Calculated properties

Fe₄Pd₃Pt (space group C222, orthorhombic) was studied in DFT (r2SCAN), where its net magnetic moment μ equals 1.76 μB/atom.